First-principles data

transition-state theory on r²SCAN+rVV10 predicts that the reaction Mo(CO)6 → Mo(CO)5* + CO at a full inhibitor layer of butanoic acid (bound by nPrCOOH + NH2* → C4H7O2* + NH3; 4.3 per nm²), less one molecule per cell, on a-Si₃N₄ with 4.3 NH₂/nm² and 4.3 NH/nm² (1.16 nm² slab cell, gas phase at 10 Pa) (remark: not checked against measurements; an unconfirmed saddle; its edge-sharing tetrahedra may be unusually reactive; one patch of a glass that a learned potential made; the separated products may be too high; the slab has a lower form; with estimated vibrations) has a log10 of the site-normalized net reaction rate in s⁻¹ at 150 °C, with competing channels neglected of -13.8, a log10 of the site-normalized net reaction rate in s⁻¹ at 250 °C, with competing channels neglected of -11.2 and a log10 of the site-normalized net reaction rate in s⁻¹ at 350 °C, with competing channels neglected of -9.4.